According to HISS, V_O + N near the interface of m-HfO2(001) on amorphous SiO2 (at a depth of 0.6 Å in amorphous SiO2 from interface 1) (remark: one site in one model; not checked against measurements) has a N binding energy at fixed charge state q = 0 (free-atom reference, positive = bound) of 4.75 eV, a N binding energy at fixed charge state q = -1 (free-atom reference, positive = bound) of 7.90 eV and a binding energy (positive if bound) relative to a free N atom (Fermi level at the CBM of monoclinic HfO2) of 7.90 eV.